Calculated properties

r2SCAN gives a neutral La vacancy (site 2 of 3) in La4Sb3O4 (space group C2) (33-atom cell, from the pure elements) a defect formation enthalpy ΔH_f of 6.59 eV.